formula; symmetry; system; theory; result; experiment
AgCuIn2Se4; I-4; -; DFT-r2SCAN; "unit-cell edge length a 5.945 Å; unit-cell parameter c 11.88 Å; theoretical density 5.669 g cm⁻³; mean NN distance 2.502 Å; mean interatomic distance between selenium and its 4 nearest neighbouring atoms 2.576 Å"; -
BaSrAgBi; F-43m, #216; -; DFT-HSE06; "unit-cell edge length a 8.262 Å; theoretical density 6.382 g cm⁻³; mean NN distance 3.577 Å; d_min(Ag–first shell) 3.577 Å; distance from silver to the furthest atom in its first coordination sphere 3.577 Å"; -
Ge₂Si₂C; R3m, #160; +1.2% (0001) biaxial strain; DFT-r2SCAN; "unit-cell edge length a 3.649 Å; unit-cell parameter c 44.89 Å; theoretical density 4.108 g cm⁻³; mean NN distance 2.148 Å; d_min(Si–first shell) 1.877 Å; distance from silicon to the furthest atom in its first coordination sphere 2.379 Å"; -
BaSrCuO₂Se; I4/mmm, #139; +1% (001) biaxial strain; DFT-r2SCAN; "unit-cell edge length a 5.671 Å; unit-cell parameter c 14.41 Å; theoretical density 5.727 g cm⁻³; mean NN distance 2.447 Å; d_min(Ba–first shell) 2.717 Å; distance from barium to the furthest atom in its first coordination sphere 2.717 Å"; -
PbCdSe₂; R-3m, #166; +2% strain applied along the [0001] axis; DFT-r2SCAN; "unit-cell edge length a 4.167 Å; unit-cell parameter c 20.97 Å; theoretical density 7.544 g cm⁻³; mean NN distance 2.926 Å; d_min(Pb–first shell) 3.078 Å; distance from lead to the furthest atom in its first coordination sphere 3.078 Å"; -
cubic distrontium silicide; Fm-3m, #225; -; DFT-r2SCAN; "unit-cell edge length a 7.631 Å; theoretical density 3.040 g cm⁻³; mean NN distance 3.304 Å; mean interatomic distance between strontium and its 4 nearest neighbouring atoms 3.304 Å"; -
Si₂CGe; I-42d, #122; -; DFT-r2SCAN; "unit-cell edge length a 4.971 Å; unit-cell parameter c 9.643 Å; theoretical density 3.925 g cm⁻³; mean NN distance 2.049 Å"; -
CsRb₂TeF; P4/mmm, #123; -; DFT-PBEsol; "unit-cell edge length a 5.543 Å; unit-cell parameter c 5.662 Å; theoretical density 4.300 g cm⁻³; mean NN distance 3.013 Å"; -
W4SeTe7; Cm; -; r2SCAN+rVV10; "unit-cell edge length a 28.91 Å; b-axis length 3.507 Å; unit-cell parameter c 6.074 Å; theoretical density 9.417 g cm⁻³; mean NN distance 2.675 Å; β angle of the conventional unit cell 102.1 °"; -
TiCr₅Ga₂; P-4m2, #115; -; DFT-r2SCAN; "unit-cell edge length a 4.658 Å; unit-cell parameter c 4.582 Å; theoretical density 7.470 g cm⁻³; mean NN distance 2.337 Å"; -
Ta₂O₅ (tantalum(V) oxide); Pmmn, #59; +1.5% (001) biaxial strain; DFT-r2SCAN; "unit-cell edge length a 3.894 Å; b-axis length 13.20 Å; unit-cell parameter c 3.852 Å; theoretical density 7.413 g cm⁻³; mean NN distance 1.950 Å; d_min(O–first shell) 1.922 Å"; unstrained Ta2O5 (phase not stated): density 8.2 g/cm³ (given as specific gravity)
Ga2NAs; P3m1; +1% biaxial strain in the (11-20) plane; DFT-r2SCAN; "unit-cell edge length a 3.617 Å; unit-cell parameter c 12.01 Å; theoretical density 5.630 g cm⁻³; mean NN distance 2.118 Å; d_min(N–first shell) 1.948 Å; distance from nitrogen to the furthest atom in its first coordination sphere 2.171 Å"; -
Co₂HfGa; P4/mmm, #123; -1.5% (001) biaxial strain; DFT-r2SCAN; "unit-cell edge length a 3.970 Å; unit-cell parameter c 3.355 Å; theoretical density 11.50 g cm⁻³; mean NN distance 2.599 Å; d_min(Ga–first shell) 2.599 Å; distance from gallium to the furthest atom in its first coordination sphere 2.807 Å"; -
Hg₂Cd₂Se₃Te; Pm, #6; -; DFT-r2SCAN; "unit-cell edge length a 7.233 Å; b-axis length 4.427 Å; unit-cell parameter c 7.683 Å; theoretical density 6.686 g cm⁻³; mean NN distance 2.682 Å; β angle of the conventional unit cell 90.05 °"; -
chalcopyrite MgSiN2; I-42d; -; DFT-r2SCAN; "unit-cell edge length a 4.587 Å; unit-cell parameter c 8.014 Å; theoretical density 3.167 g cm⁻³; mean NN distance 1.835 Å; d_min(Si–first shell) 1.750 Å; distance from silicon to the furthest atom in its first coordination sphere 1.750 Å"; MgSiN2 (Pna21): density 3.12 g/cm³ (X-ray density, X-ray powder diffraction)
NbPd₂Al; P4/mmm, #123; -; DFT-r2SCAN; "unit-cell edge length a 2.863 Å; unit-cell parameter c 7.360 Å; theoretical density 9.159 g cm⁻³; mean NN distance 2.654 Å; d_min(Al–first shell) 2.585 Å; distance from aluminum to the furthest atom in its first coordination sphere 2.863 Å"; -